Formula, Symmetry, System, Method, Remark, Result
AlAs₄In₃, P4̄3m, "O_As, ordered alloy, elemental reference states for all atomic chemical potentials", rev-vdW-DF2 with HSE06 band edges, not checked against measurements, formation energy with Fermi level in mid gap -1.74 eV; most stable charge with Fermi level in mid gap 1 e
lone scandium atom on a free-standing one-layer 1T-PtSe₂ membrane with one missing Se atom in the top face, -, -, r²SCAN+rVV10, this method missed its lab check, energy relative to the free atom (at the transition state for passing through) -5.15 eV; energy relative to bulk Sc (at the transition state for passing through) -0.95 eV; energy relative to an adatom on the pristine sheet (at the transition state for passing through) -0.69 eV
gas-phase dissociative electron attachment e⁻ + Hdmap → CH2NMe2 + CH3CHOH⁻, -, parent molecule: 1-dimethylamino-2-propanol, B2GP-PLYP-D3(BJ)//ωB97X-D3(BJ), not checked against measurements, thermochemical threshold energy at 0 K 3.64 eV
H₂* → 2 H* on Mo(111), -, -, harmonic transition-state theory on RPBE//rev-vdW-DF2, -, "log10 of the forward rate constant in s⁻¹ (200 °C) 12.6; log10 of the forward rate constant in s⁻¹ (300 °C) 12.6; log10 of the forward rate constant in s⁻¹ (400 °C) 12.7; log10 of the backward rate constant in s⁻¹ (300 °C, per site at unit coverages) 4.7; log10 of the reaction probability per collision from the gas (300 °C) -1.8"